First-principles data

## amorphous multicomponent oxide with In, Ga and Zn cations in a mole ratio of 2:1:3, Zn atom (bonded to 4 O; 2.58 Å from the defect) at interstitial H (charge -1; as a hydroxyl; nearest metals Zn at 2.5 Å, Zn at 2.6 Å, Zn at 2.6 Å, Ga at 2.7 Å and In at 2.7 Å)
r2SCAN meta-GGA results
remark: such values missed their lab check; a learned potential made the glass; it may ionize in a larger cell; metals trap two of the electrons, and in HSE06 such forms are almost never as stable as charge +1
quadrupole coupling C_Q of ⁶⁷Zn: 26.3 MHz
field-gradient asymmetry η: 0.50

## stepped Pt(100) surface with a single Al adatom at a close-packed step
r²SCAN+rVV10 results
remark: the program warned about an electronic state
energy at the step's foot relative to the terrace: -0.190 eV